Simulation summary

We ran DFT-PBE on ordered TiTa0.5Nb0.5Mo2 in P2/m (SL with (m, n) = (1, 1)) and found that its average distance d_avg from Nb to the 14 nearest atoms is 2.959 Å and its average distance d_avg from Ta to the 14 nearest atoms is 2.958 Å.